Simulation summary

Within rev-vdW-DF2, the band of the Si-Cl stretch of Cl bonded to Si (one mode per cell) at the reacting site after the step Si-H* + HfCl4 → Si-Cl* + HfHCl3 on H–Si(100)(2×1) with one Si–H bond per dimer atom (1.2 nm² surface cell) (remark: the product may have lower forms) is found to have a mean length of the stretching bonds of 2.102 Å.

oxygen interstitial defect in amorphous In-Ga-Zn oxide of metal composition In:Ga:Zn = 1:2:1 (where, in charge state 0, a peroxide bond joins an O lying 2.03 Å from Zn and 2.17 Å from In to an O lying 2.18, 2.25 and 2.52 Å from three In atoms, E<sub>F</sub> at the conduction band bottom, referenced to half the energy of O<sub>2</sub>) was studied in HSE06 (relaxed in HSE06) (remark: a learned potential made the glass; not checked against measurements, and a related check on crystals missed; one site in one model; a lower form exists), where its formation energy (charge -2) equals -2.23 eV.

An N atom (bonded to 2 C and Ta, and to Ta of the surface; N-C 1.47 Å, N-Ta 2.49 Å, N-surface Ta 2.23 Å) of intact adsorbed Ta(NMe2)5 on bare cubic TaN(100), distorted (coverage 0.65 per nm²) was studied in r2SCAN ΔSCF on r2SCAN+rVV10 geometries (remark: its lab check passed, but had no case like this; the thin slab distorts; the surface is metastable, as it has a lower form; partly dissociated, with a bond stretched by over 18%; the slab is probably too thin, so it may be 0.4 eV off), where its core-level N 1s binding energy (from the Fermi level, calibrated to one measured line) equals 398.88 eV, its core-level N 1s binding-energy shift (relative to the substrate's own line) equals 0.46 eV, its initial-state part of the N 1s shift (relative to the substrate's own line) equals -0.74 eV and its final-state (screening) part of the N 1s shift (relative to the substrate's own line) equals 1.20 eV.

A Si substitutional on Al neighboring an O-site vacancy in theta-Al<sub>2</sub>O<sub>3</sub> (charge 0, spin 1/2, on the Al site with 4 O at a mean 1.77 Å and the O site with 3 Al at a mean 1.79 Å, about C1 symmetry, nucleus: O with 4 Al at 1.79 to 2.01 Å, 2.01 Å from the atom with the most spin) was studied in PBEsol on HSE06 geometries, where its isotropic ¹⁷O hyperfine coupling a equals -54.4 MHz, its axial ¹⁷O hyperfine coupling b (A∥ = a + 2b) equals -4.86 MHz, its quadrupole coupling eQVzz/h of ¹⁷O equals -1.10 MHz and its net spin on the atom (in its Voronoi cell) equals 0.047 electrons.

A B substitutional on Ga neighboring a Li substitutional on Ga in wurtzite GaN (space group P6<sub>3</sub>mc, no. 186) (spin magnetic moments of 1 and 0 μB in charge states -1 and -2, respectively) was studied in DD-r2SCAN (remark: such values missed their lab check), where its emission width at 0 K (electron capture at charge -1) equals 0.50 eV and its emission width at 0 K (hole capture at charge -2) equals 0.41 eV.

The band of the antisymmetric Pt-O stretch of O bonded to three Pt (2 modes per cell) at the reacting site after the step RuO4 → RuO3* + O* on clean Pt(111) (1.1 nm² surface cell) was studied in PBEsol (remark: the product may have lower forms), where its mean length of the stretching bonds equals 2.032 Å.

The ligand transfer F* + NbCl5 → Cl* + NbFCl4, which hands Cl to a top Hf atom (originally bonded to 5 F and 3 O) on F-covered monoclinic HfO<sub>2</sub>(-111), 18.3 F atoms/nm² (1.31 nm² supercell) was studied in rev-vdW-DF2//r2SCAN+rVV10 (remark: not checked against measurements; the starting site has a lower form; the surface is metastable, as it has a lower form), where its energy of the most strongly bound state found (relative to the separated reactants) equals -0.93 eV.

Within r2SCAN molecular dynamics, the recoil ejection of AlO from the surface of clean Al(110) + 2.2 O/nm² (collective kick of the AlO unit (shared ligands in) along the surface normal, outward, 6 Al–Al, 1 Al–O and 2 O–Al bonds to the surface, Al at −1.29 Å relative to the highest atom, 0.90 nm² cell, 0 K, one 8.59 eV trajectory, departing species = kicked atoms with ligands that went along, minus any shed) is found to have a rise of the departing fragment (at 8.66 fs) of 0.52 Å, a rise of the departing fragment (at 17.92 fs) of 1.02 Å, a rise of the departing fragment (at 29.14 fs) of 1.55 Å, a rise of the departing fragment (at 40.02 fs) of 2.03 Å, a rise of the departing fragment (at 53.2 fs) of 2.53 Å and a rise of the departing fragment (at 69.17 fs) of 3.00 Å.

Within r2SCAN, interstitial O near the interface of orthorhombic HfO2(100) on amorphous SiO2 (1.2 Å into the amorphous SiO2 from interface 1, bonded to 2 O at charge +2, bonded to 1 Hf + 1 Si at charge -2) (remark: one site in one model; a metastable level in HSE06; not converged with the cell's size; the same calculation in HSE06 missed its lab check) is found to have a transition level above valence band of orthorhombic HfO2 (-1/-2) of 1.50 eV.

anion-doped polar o-ZrO<sub>2</sub> with 3.12% of the anion sites occupied by N and 1.56% of the O sites vacant as charge compensation (biaxially strained (+2%) (001) film, Zr<sub>32</sub>O<sub>61</sub>N<sub>2</sub> cell, single-domain reversal with O anions crossing the cation planes, through the Pbcm structure) was studied in r2SCAN+rVV10, where its volume per cation site (at the transition state) equals 34.01 Å³ and its calculated band gap (at the transition state) equals 2.73 eV.

A B substitutional on Be in wurtzite BeO (space group P6<sub>3</sub>mc, no. 186) (spin magnetic moments of 0 and 1 μB in charge states +1 and 0, respectively) was studied in HISS (remark: one charge is never the lowest (negative U); one vibration describes it poorly; from an extrapolated curve; such barriers missed their lab check, and real ones can be far lower), where its classical capture barrier from the configuration-coordinate curves (electron capture at charge +1) equals 0.40 eV, its Marcus capture barrier (electron capture at charge +1) equals 0.24 eV and its Marcus capture barrier (hole capture at charge 0) equals 1.50 eV.

Within optB88-vdW on rev-vdW-DF2 geometries, an ordered monolayer of the carboxylic acid C5H10O2 (R-COOH → RCOO* + ½ H2, R = butyl) on clean Nb(110) (areal density 3.72 nm⁻², 2-molecule supercell) (remark: not checked against measurements; a carboxylate has bent over, and binds through its carbon too) is found to have a reaction energy per molecule (from the uncoated surface and the gas, negative if favourable) of -3.64 eV.

Within r2SCAN, in-plane B diffusion at the Rh(111)/TiN(111) coincidence interface (N-terminated TiN) (periodic interface cell with 16:13 surface cells, 13.9° between the lattices, TiN strain -0.4% × -0.4%) (remark: this method missed its lab check; an idealized interface) is found to have an energy of the substitutional B above the most stable state of B there of 0.28 eV and an energy of the interstitial B above the most stable state of B there of 0.00 eV.

the gas-phase dissociative electron attachment e⁻ + FeCpMe(CO)2 → FeCp(CO)2 + CH3⁻ was studied in PBE0-D3(BJ)//ωB97X-D3(BJ) (remark: not checked against measurements), where its thermochemical threshold energy at 0 K equals 1.76 eV.

The band of the Al-O stretch of O bonded to Al, C and two Mo (mixed with the skeletal bend at O bonded to Al, C and two Mo; skeletal bend at Mo bonded to Al, 10 Mo and O; the higher in wavenumber of 2 such; one mode per cell) at the reacting site after the step AlMe2(OiPr) → AlMe(OiPr)* + Me* on clean Mo(110) (1.1 nm² surface cell) was studied in PBEsol (remark: such values missed their lab check in r2SCAN+rVV10; the product may have lower forms), where its harmonic wavenumber equals 471 cm-1.

GaSb (space group F-43m, no. 216) (under equibiaxial tensile strain in the (100) plane, relaxed along the normal) was studied in HSE06 on r2SCAN geometries (remark: on a coarse k-mesh that may miss the band edges), where its band gap (at r2SCAN's highest stress) equals 0.00 eV.

The reaction Si-O + H2 → Si-H + H-O of one molecule with one Si-O bond in amorphous SiOₓ with x = 1.5 (modelled as Si44O66) (at one 1.65 Å bond picked for a low product, with the attacked Si bonded to 2 O and 2 Si, and the leaving O to 2 Si at an angle of 153° to the bond) was studied in r2SCAN+rVV10 (remark: this method missed its lab check on reaction energies; the glass is a bond-switching model), where its reaction energy (from the free gas and the empty glass, negative if favourable) equals 0.60 eV.

The reaction Zr-O + H2S → Zr-SH + H-O of one molecule with one Zr-O bond in ZrO<sub>2</sub> in the amorphous state (attack on Zr bonded to 7 O, cleaving one typical 2.18 Å bond to O that links 3 Zr, at 102° and 103° to that bond) was studied in PBE0-D3(BJ) on r2SCAN+rVV10 geometries (remark: a learned potential made the glass; the attacked bond doesn't fully break), where its calculated gap of the cell at Γ (in the product) equals 5.52 eV.

Within r2SCAN+rVV10, antipolar orthorhombic (Pbca) HfO2 with Al on 9.38% of the cation sites and P on 9.38% of the cation sites (stress-free, one quasi-random Hf26Al3P3O64 cell) is found to have an effective coordination number of O of 2.8 and a mean bond length of O of 1.993 Å.

Within r2SCAN, tetragonal (P42/nmc) Hf0.25Zr0.75O2 with Al on 12.5% of the cation sites and compensating vacancies on 3.12% of the O sites (stress-free, one quasi-random Zr21Hf7Al4O62 cell) (remark: not checked against measurements; the tetragonal cell is distorted, and is tetragonal only on average) is found to have a shortest edge of the pseudocubic cell of 5.051 Å, a middle edge of the pseudocubic cell of 5.080 Å and a longest edge of the pseudocubic cell of 5.162 Å.

Within ωB97M-V//ωB97X-D3(BJ), the gas-phase protolysis Ta(CH3O)I4 + CH3OH → Ta(CH3O)2I3 + HI (remark: this method missed its lab check on activation energies) is found to have an activation enthalpy at 298 K (from separated reactants, singlet path) of -12.2 kJ/mol.

An N atom (in C8H20HfN2; bonded to 2 C and Hf; one of 2 alike) of the adsorbed product of the step O-Hf(NEt2)3* + H → O-Hf(NEt2)2* + HNEt2 (earlier: Hf(NEt2)4 binds at O-H and loses NEt2 as HNEt2) on OH-terminated α-cristobalite SiO<sub>2</sub>(101) bearing 4.9 single Si–OH groups per square nanometer (adsorbate coverage of 0.61 per nm²) was studied in HSE06 ΔSCF on r2SCAN+rVV10 geometries (remark: not checked against measurements; the product may have lower forms), where its core-level N 1s binding-energy shift (relative to N bonded to 2 C and Hf in gaseous Hf(NEt2)4) equals -0.02 eV.

Within r2SCAN, a Ga atom (bonded to 4 O and 1 H; to 5 O without the defect; 2.06 Å from the defect) at an O vacancy holding one H (charge +1; as H on metal; the missing O was bonded to 1 Ga and 3 Zn; nearest metals Zn at 1.7 Å, Zn at 2.0 Å, Ga at 2.1 Å, Zn at 2.9 Å and Ga at 3.4 Å) in gallium zinc oxide (amorphous, 1 Ga per 1 Zn) (remark: such values missed their lab check; a learned potential made the glass) is found to have a quadrupole coupling C_Q of ⁷¹Ga of 28.3 MHz and a field-gradient asymmetry η of 0.04.

Y on Zr's site next to a vacancy of O in HfZrO4 (space group Pc) (on the O site with 1 Hf + 2 Zr neighbours at a mean 2.11 Å, net spin 0 μB at charge +1 and 1 μB at charge 0) was studied in r2SCAN + one-dimensional multiphonon theory with HSE06 coupling (remark: from an extrapolated curve; other routes probably dominate; such values missed their lab check badly, and real capture can be far faster), where its direct multiphonon capture cross-section at 300 K (electron capture at charge +1) equals 2.3e-14 cm².